DFT results

Formula, Space group, Case, Method, Remark, Result, observed
Y2In2Se5S, "Cm, No. 8", "-4.5% uniaxial strain along [001], other dimensions held", DFT (LDA), -, "energy relative to the unstrained cell 14.83 meV/atom; uniaxial stress, positive in tension -4.062 GPa", -
Mn2InB2, Cmmm, -, LAK, -, density of states within about 0.4 eV of the Fermi level 0.444 states/eV per atom, -
Mn2OsSi, "F-43m, No. 216", -, hybrid DFT (HSE06), not the ground state, elastic constant C44 116.3 GPa; largest spin moment on one atom 4.168 μB; Poisson's ratio (Hill average) 0.349; longitudinal speed of sound in a polycrystal 5.252 km/s; transverse speed of sound in a polycrystal 2.526 km/s; elastic Debye temperature 353.0 K, -
TiMoN2, "P-6, No. 174", -, PBEsol+DMFT, -, largest lasting moment of a d shell in the paramagnet 0.080 μB; largest instantaneous moment of a d shell 1.738 μB; mass enhancement of the quasiparticles 1.118, -
Ba2IrZnN, "P4/mmm, No. 123", "+2% uniaxial strain along [110], other dimensions held", HISS, -, "density of states within about 0.2 eV of the Fermi level 0.429 states/eV per atom; energy relative to the unstrained cell 1.906 meV/atom; uniaxial stress, positive in tension 1.232 GPa", -
A15 V3Ir, Pm-3n, -, PET-OMat-S (machine-learned potential), doubtful: the differences between the cells may be largely numerical noise or rounding; without LO-TO splitting, highest zone-center phonon 332 cm⁻¹, -
PbTiO3 (lead titanate), "P21/m, No. 11", -3% biaxial strain in the (100) plane, DD-PBE0+SOC, -, computed smallest direct gap 4.156 eV, -
HfZr4, Immm, +2% biaxial strain in the (010) plane, r²SCAN+SOC, -, volume 23.5 Å³ per atom, -
BaAuGe3, I4mm, -, MACE-MPA-0 (machine-learned potential), -, shear modulus (Hill average) 23.30 GPa; Young's modulus (Hill average) 62.03 GPa; elastic constant C11 90.47 GPa; elastic constant C12 51.50 GPa; elastic constant C13 44.97 GPa; elastic constant C33 88.36 GPa, -
molybdenum trioxide-II, -, -0.75% uniaxial strain along [001], rVV10, -, lowest optical phonon at the zone centre (negative if imaginary) 93.53 cm⁻¹, -
Ti2AlN, "C2/m, No. 12", -, hybrid DFT (HSE06), -, computed band gap 0.00 eV, "Ti2AlN (MAX phase, P63/mmc): band gap = 0 eV (a metal, no gap)"
CuAlSn2O6, "R3, No. 146", at 8 GPa, DFT-PBEsol, -, lowest optical phonon at the zone centre (negative if imaginary) 95.16 cm⁻¹, -
LaNbSe4, "I41/a, No. 88", -, r²SCAN+D3(BJ), -, hole mass (harmonic mean over directions) 0.946 m_e, -
Na2PdO3, "C2/m, No. 12", -, DFT (LDA), -, computed smallest direct gap 1.339 eV, -
BaSr2MgSi2O8, "P-3m1, No. 164", -, r²SCAN+rVV10, -, formation energy -3.33 eV per atom, -
FeCu4S4, I-42m, at 4.5 GPa, PBEsol+DMFT, -, largest lasting moment of a d shell in the paramagnet 2.728 μB; largest instantaneous moment of a d shell 2.948 μB, -